{"formula": "YTaP2Cl2", "sg": "R-3m", "xc": "PET-OMat-S (machine-learned potential)", "lowest optical phonon frequency at Γ (imaginary shown as negative) [cm^-1]": -107.1}
{"formula": "As2 Ga3 P1", "sg": "Cm", "case": "Cm order", "xc": "PET-OMat-S (machine-learned potential)", "mean atomic volume [Å3/atom]": 22.8}
{"formula": "Ca1 Hf2 O6 Sr1", "sg": "P4/mmm", "xc": "PBE", "remark": "doubtful", "calculated band gap [eV]": 3.70}
{"formula": "Ge1 Ni2 Pd2 Si3", "sg": "Pm", "case": "+0.75% uniaxial strain along [001]", "xc": "PBE", "unit-cell parameter a [Å]": 5.470, "cell length b [Å]": 3.430, "c [Å]": 6.008, "mass density [g/cm³]": 7.175, "⟨dNN⟩ [Å]": 2.360, "distance from germanium to the closest atom in its first coordination shell [Å]": 2.424}
{"formula": "wurtzite AlN", "sg": "P63mc", "case": "+0.5% biaxial strain in the (0001) plane", "xc": "r2SCAN+D3(BJ)", "strain-induced change in total energy [meV/atom]": 0.661, "average in-plane stress (tensile positive) [GPa]": 2.420}
{"formula": "Nb2GeSn", "sg": "P-6m2", "xc": "PET-MAD-S 1.6 (machine-learned potential)", "bulk elastic modulus [GPa]": 144}
{"formula": "ordered Si0.5Ge0.5", "sg": "R3m", "xc": "HSE06", "calculated smallest valence-to-conduction band gap at the same k-point [eV]": 1.478}
{"formula": "Cu3 Sb2 Sn2", "sg": "Cm", "xc": "PET-OMat-S (machine-learned potential)", "remark": "without LO-TO splitting", "ω_max(Γ) [cm^-1]": 165}